Simulation summary

TiSe on 4H-SiC(0001)
functional: r2SCAN with HSE06 band edges
remark: this method failed its lab check
φBn: 0.44 eV
φBp: 2.70 eV

AgCuS(010)/cubic C(100) junction
functional: r2SCAN+rVV10 with HSE06 band edges
Ev(AgCuS) - Ev(C): 0.47 eV
Ec(AgCuS) - Ec(C): -3.71 eV

Ga0.25Al0.75Sb–InSb0.4375As0.5625 heterointerface (substrate: GaSb(001))
functional: HSE06+SOC
remark: a layer has next to no gap
Ec(InAs0.5625Sb0.4375) - Ec(Al0.75Ga0.25Sb): -1.171 eV
Ev(Al0.75Ga0.25Sb) - Ev(InAs0.5625Sb0.4375): -0.139 eV
theoretical band gap of Ga0.25Al0.75Sb: 1.350 eV
theoretical band gap of InSb0.4375As0.5625: 0.039 eV

NiSi(001) contact to Si(001) with tin substituted for silicon at the interface, areal density 0.56 × 10¹⁴ cm⁻²
functional: DFT (r2SCAN)
remark: the contact is strongly strained; an idealized interface; this method failed its lab check
segregation energy from bulk Si: -0.68 eV
interfacial segregation energy relative to bulk NiSi: -1.17 eV

Rh(001) on ZrO2(101) (tetragonal zirconia structure)
functional: r2SCAN+rVV10
remark: this method failed a lab check: a work of adhesion's change between two substrates
separation work: 1.65 J/m2
work of adhesion (capped at twice the metal surface energy): 1.65 J/m2
equilibrium wetting angle θeq: 118 deg

ScZr on top of a-SiO2
functional: r2SCAN with HSE06 band edges
remark: a learned potential made the glass; doubtful
φBp: 5.712 eV

Sn(100) on a CeO2(111) substrate
functional: r2SCAN+rVV10
remark: this method failed a lab check: work of separation
ideal work of separation (W_sep): 0.82 J/m2

CrB4(101) on a Co2FeAl(100) substrate
functional: r2SCAN+rVV10
ideal work of separation (W_sep): 4.73 J/m2
shortest distance across the interface: 1.97 Å
Φ(CrB4) − Φ(Co2FeAl): 1.07 eV

CsN3(112)/Er2O2Se(01-11) junction
functional: r2SCAN+rVV10 with HSE06 band edges
remark: 4f levels left out
Ev(CsN3) - Ev(Er2O2Se): -1.96 eV
Ec(CsN3) - Ec(Er2O2Se): 0.47 eV

Pt3Ir on amorphous HfSiO4
functional: DFT (r2SCAN)
remark: a learned potential made the glass; this method failed a lab check: effective work function on HfO₂
effective work function (EWF): 5.366 eV

Cr(110)/MgAl2O4(001)
functional: r2SCAN+rVV10
film–substrate separation: 2.20 Å

AlInP2(001) [zincblende (100)]/BaS(100) junction
functional: r2SCAN+rVV10 with HSE06 band edges
Ev(AlInP2) - Ev(BaS): 1.00 eV
Ec(AlInP2) - Ec(BaS): 0.12 eV